Simulation summary

Q: What does rev-vdW-DF2 give for MoO₂Br₂(a) → MoOBr₂(a) + O(a) on Si-terminated t-MoSi₂(112) predosed to a coverage of 8.1 Cl atoms/nm² (1.24 nm² cell) (remark: this method missed its lab check on clean surfaces' barriers; the layer has a lower arrangement that the search missed; the surface itself rearranges; the layer rearranges into a higher form than its reference, and a lower one may exist; may include a further rebuilding of the surface; any barrier to entering the layer is left out)?
A: The ETS relative to the gas-phase reactant is -0.72 eV.

Task: estimate the ωB97M-V//ωB97X-D3(BJ) result for gaseous GeCl2(NMe2) (name: dichloro(dimethylamido)germanium) (remark: spin-contaminated).
Answer: nitrogen 2p content of the orbital vacated by vertical electron removal 48 %, chlorine 3p content of the orbital vacated by vertical electron removal 13 %, germanium 4s content of the orbital vacated by vertical electron removal 12 %, germanium 4p content of the orbital vacated by vertical electron removal 12 % and hydrogen 1s content of the orbital vacated by vertical electron removal 10 %

Q: What does LAK on r2SCAN geometries give for an O atom (bonded to 1 In and 3 Zn; 3.33 Å from the defect) at two interstitial H from a split H2 (charge 0; as one H on metal and a hydroxyl; the metals nearest to either H are Zn at 1.6 Å, Zn at 2.4 Å, Zn at 2.5 Å, In at 2.6 Å and In at 2.7 Å) in amorphous indium zinc oxide with an atomic In:Zn ratio of 1:5 (remark: such values missed their lab check; a learned potential made the glass; includes a lasting rearrangement of the glass)?
A: The electric quadrupole coupling constant C_Q of the O-17 nucleus is -1.94 MHz.

Task: estimate the r2SCAN + T-matrix and Boltzmann transport result for substitutional Ga on the Sn site (Ga_Sn) in rutile SnO₂ (space group P4₂/mnm) (charge +1, no free-carrier scattering, 1e20 defects/cm³, averaged over directions) (remark: this method missed its lab check on dopants that give free carriers; the defect's scattering is probably a little low).
Answer: κL (300 K, defect IFC perturbation only) 30.2 W/(m·K)

Task: estimate the one-shot HSE06 on r2SCAN+rVV10 orbitals and geometries result for an unsupported 6-cation-layer (111) slab cleaved from ferroelectric o-ZrO₂ (Pca21) (polar axis c, with 1 × (OH⁻ added on the positive face and H⁺ added on the negative face), doped with 1 Ge for Zr per 46 Å² cell, dopants in the middle layers) (remark: not checked against measurements).
Answer: dopant solution energy (source: rutile GeO₂, sink: monoclinic ZrO₂) 1.080 eV per Ge

Task: estimate the DD-r2SCAN result for substitutional Au on the Zr site (Au_Zr) in monoclinic ZrO₂ (space group P2₁/c) (net spin 1 μB at charge -2 and 0 μB at charge -3, in a metastable form at charge -3).
Answer: (3-/2-) thermodynamic transition level above the valence band edge 4.09 eV and (3-/2-) thermodynamic transition level below the conduction band edge 1.92 eV

Task: estimate the r2SCAN with semicore states result for an In atom (bonded to 6 O at 2.10 to 2.47 Å) in amorphous In-Zn oxide (In:Zn = 5:1) (defect-free, quenched sample 7) (remark: such values missed their lab check, which had only other elements; a learned potential made the glass).
Answer: nuclear quadrupole interaction constant C_Q(¹¹⁵In) 168 MHz

Task: estimate the r2SCAN+rVV10//rev-vdW-DF2 result for the reaction Ru(C6H6)(tmm)* → Ru(cyclo[CCHCHCHCHCH])(tmm)* + H* on Ru(0001) precovered with 10.1 H per nm² (1.59 nm² cell, tmm: trimethylenemethane) (remark: the same calculation in rev-vdW-DF2 missed its lab check on clean surfaces' barriers; the barrier may be too high, as the path starts above the reactants' lowest state; the search may have missed a lower arrangement of the layer).
Answer: activation barrier relative to the adsorbed reactant 0.80 eV and transition-state energy relative to that on the clean surface, both referenced to the gas phase 0.33 eV